Compound & Method & Remark & Energy of formation of a W vacancy [eV] & Energy required to form a W self-interstitial [eV] \\
\hline
W self-diffusion along the Σ3 (112)[1-10] symmetric tilt grain boundary in bcc W & PBEsol & the same calculation in r2SCAN missed its lab check & 3.08 & 7.46 \\